DFT results

RaO (P63/mmc) | r2SCAN+D4 | volume per atom: 22.5 Å^3/atom